Simulation summary

We ran RPBE on the (010) monoclinic BaCClNS surface (P21/m) (film 4.6 angstroms in thickness) (remark: doubtful: it includes the strain energy of another functional's geometry) and found that its surface energy is 0.09 J/m2.

When Ga2Al2SbAs3 (Fmm2) is calculated with PBEsol, the density is 4.623 g/cm³, the mean distance to the nearest neighbour is 2.480 Å, the lattice constant a is 8.193 Å, the lattice constant b is 8.194 Å, the lattice constant c is 11.55 Å and the mean distance from Sb to its 4 nearest neighbours is 2.619 Å.

When a Ta dopant on a Ti site in tetragonal AlSi3Ti4 (I4/mmm) (dopant: Ta, 25%) is calculated with PBE, the density of states within about 0.4 eV of the Fermi level is 0.578 states/eV per atom.

When a neutral Mo vacancy in tetragonal ordered W0.5Mo0.5GeSi (P4mm) (24-atom supercell) is calculated with r2SCAN, the mean outward shift of the defect site's first shell of neighbours is -0.029 Å and the largest shift of a host atom is 0.065 Å.

We ran WC on the (11-20) rhombohedral ordered Ta0.5Nb0.5C surface (R-3m) (film 6.3 angstroms in thickness) (remark: doubtful: it includes the strain energy of another functional's geometry) and found that its surface energy is 3.58 J/m2.

When ZrC (Immm) is calculated with PBEsol, the lattice constant a is 3.303 Å, the lattice constant b is 3.304 Å, the lattice constant c is 4.670 Å, the density is 6.727 g/cm³, the mean distance to the nearest neighbour is 2.335 Å and the mean distance from Zr to its 6 nearest neighbours is 2.336 Å. In the lab, ZrC (Fm-3m) shows a density of 6.63 g/cm³ (298 K).

We ran LDA on V substituting for Mo in WMoSe4 (P-3m1) (1 in 6) (remark: doubtful) and found that its net spin moment of the cell is 0.009 μB and its largest spin moment on one atom is 0.003 μB.

We ran LDA on a Ge dopant on an Al site (site 2 of 4) in monoclinic Al4GaN6Y (Cm) (site fraction 1/8) (remark: doubtful: it includes the strain energy of another functional's geometry) and found that its substitution energy is 4.22 eV.

We ran PBE on monoclinic ordered Hf0.5Ti0.5O2 (P21/m) and found that its shortest distance between two atoms is 1.751 Å.

When the (110) NaCl-type SeSn surface (film 6.3 angstroms in thickness) is calculated with PET-OMat-S (machine-learned potential), the surface energy is 0.46 J/m2.

When CuPt-ordered GaAlAs2 (R3m) is calculated with revPBE, the calculated smallest direct gap is 0.889 eV.

When a 2D sheet of ordered TaMoSe2.5S1.5 is calculated with PBEsol, the mean distance to the nearest neighbour is 2.463 Å, the height between the outermost atoms is 3.425 Å, the lattice constant a is 6.619 Å, the lattice constant b is 11.46 Å, the mean distance from Mo to its 6 nearest neighbours is 2.494 Å and the mean distance from Ta to its 6 nearest neighbours is 2.514 Å.